compound & space group & theory & magnitude of the largest Cr magnetic moment within atomic spheres [μ_B] \\
\hline
tetragonal RaCrF$_{4}$ & I4/mcm, no. 140 & HSE06 & 3.05 \\